First-principles data

Compound  Symmetry  System  Functional  Remark  Result
amorphous In-Zn-O with In:Zn = 5:1  -  O atom (bonded to 3 In and 2 Zn; 3.41 Å from the defect) at interstitial H (charge +1; as a hydroxyl; nearest metals Zn at 2.4 Å, In at 2.7 Å, In at 2.8 Å, In at 3.0 Å and In at 3.5 Å)  r²SCAN  such values missed their lab check; a learned potential made the glass  ¹⁷O NMR quadrupolar coupling parameter C_Q 1.77 MHz; η (EFG) 0.35
CF2/SrO-terminated tetragonal SrTiO3(001) (clean)  -  coverage 0.83 per nm², reacted: split into CO (with O from the surface, on Sr), F (on Sr and Ti) and F (on Sr), 2 C-F bonds opened  r²SCAN+rVV10  not checked against measurements; the real surface's reconstruction is left out; other products may be lower  reactive chemisorption energy, gas-phase reference (negative = exothermic) -4.96 eV
gallium phosphide (GaP)  -  Ni atom occupying a Ga lattice site, ground-state structure at each charge state q  r²SCAN  not checked against measurements  lowest diagonal component of the elastic dipole tensor in its principal axes, for charge state -1 and a Fermi level at the valence band edge (positive if it swells the crystal) -5.4 eV; elastic dipole P_mid (intermediate eigenvalue, positive for outward expansion of the crystal), charge -1, EF = VBM -5.4 eV; highest principal component of the elastic dipole tensor, P_max (charge state -1, Fermi level at the valence band maximum, positive for expansion of the host) -0.3 eV
OAT transition state for Pt(CH2CHCH2)2 + N2O giving PtO(CH2CHCH2)2 + N2 in the gas phase  -  singlet PES  ωB97X-D3(BJ)  -  imaginary frequency ν‡ (absolute value) 640 1/cm; total Hirshfeld charge of the reactant 1 fragment 0.21 e
amorphous In-Ga-Zn oxide (In:Ga:Zn = 2:1:3)  -  O atom (of a hydroxyl; neighbours In at 2.12 Å (which has 4 O), In at 2.32 Å (5 O), In at 2.60 Å (6 O); H at 0.973 Å; 0.97 Å from the defect) at interstitial H (charge +1; as a hydroxyl; nearest metals In at 2.5 Å, In at 2.7 Å, In at 2.8 Å, Zn at 2.9 Å and Zn at 3.1 Å)  HSE06 ΔSCF on r²SCAN geometries  a learned potential made the glass; without the cell's charged background, about 0.2 eV higher per unit of positive charge  XPS chemical shift ΔEb of the O 1s level relative to its mean in the defect-free film 1.97 eV
(2×1) Ge(100) with one fluorine atom chemisorbed on each atom of the surface dimers  -  etch step (*Ge)2(*GeF)GeF + Br2(g) → (*Ge)2GeBrF + *GeBrF (Br2 breaking the Ge-Ge dimer bond), 1.28 nm² supercell  rev-vdW-DF2//r²SCAN+rVV10  not checked against measurements  E_ads of the reactant (negative if bound) -0.29 eV; ΔE_rxn from isolated reactants to product -2.64 eV
cubic cadmium telluride (CdTe)  F-43m  substitutional In on the Cd site at the Te-core 30° Shockley partial, 1/6⟨112⟩ Burgers vector, ⟨110⟩ line direction, (111) glide plane, lowest-energy core among those tried, defects 18.5 Å apart along the line  dielectric-dependent r²SCAN hybrid on r²SCAN geometries  the same calculation in r2SCAN missed its lab check in Si; includes the potential of a charged line, which depends on the cell  dislocation binding energy of the defect with charge +1, positive if attractive 0.52 eV
monoclinic Hf0.5Zr0.5O2 (P21/c) alloyed with La and W at 6.25% and 3.12% of the metal sites, respectively  -  zero stress, one Zr15Hf14La2WO64 special quasirandom structure (SQS)  r²SCAN+rVV10  -  effective CN of W 5.9; average bond distance of W to its bonded neighbors 1.956 Å; effective CN of O 3.3; average bond distance of O to its bonded neighbors 2.134 Å
pristine copper (111) substrate  -  N atom (in NH2; bonded to 2 H, and to 2 Cu of the surface; one of 2 alike) of the adsorbed product of the step N2H4 → NH2* + NH2* (N2H4 dissociates at its N-N bond), adsorbate coverage of 1.14 per nm²  RPBE ΔSCF on r²SCAN+rVV10 geometries  not checked against measurements; the product may have lower forms  N 1s CLS (reference: N bonded to 2 H and N in N2H4 gas, adsorbate-free surface WF added) -3.70 eV
gaseous SnCl3Br  -  name: bromotrichlorotin  binary-encounter-Bethe (BEB) theory on G0W0 levels//ωB97X-D3(BJ)  not checked against measurements  total EI cross section (12 eV) 0.0722 Å²; total EI cross section (15 eV) 2.33 Å²; total EI cross section (20 eV) 6.84 Å²; total EI cross section (30 eV) 12.6 Å²; total EI cross section (50 eV) 16.7 Å²; total EI cross section (70 eV) 17.2 Å²
the reaction Ni(tmeda)Cl2* + Al(CH3)3* → Ni(tmeda)Cl* + Al(CH3)3Cl* on Al-terminated NiAl(100)  -  tmeda: tetramethylethylenediamine  harmonic transition-state theory on optB88-vdW//rev-vdW-DF2  the same calculation in rev-vdW-DF2 missed its lab check on barriers; the barrier may be far too high, as the path may not begin at the reactant's lowest pose; only an estimate, as no saddle converged  log10(kf/s⁻¹) at 200 °C, per site at unit coverages 10.2; log10(kf/s⁻¹) at 300 °C, per site at unit coverages 10.7; log10(kf/s⁻¹) at 400 °C, per site at unit coverages 11.1
interfacial Y in the Cu(111)/Al2O3(0001) coincidence interface (alpha polymorph of Al2O3, Al-terminated)  -  substituting for Cu on the interface plane, one solute atom per 0.72 nm², matched at 13:4 surface cells, rotated by 13.9°, Al2O3 strained by -4.2% and -4.2%  r²SCAN  not checked against measurements; an idealized interface, with no sites tried inside the Al2O3; the cell's two interfaces act on each other across the thin layer; an atom of the other material was displaced; the solute relaxes over 1 Å off that site  impurity segregation energy with respect to the substitutional position in bulk Cu (negative = attractive) -3.76 eV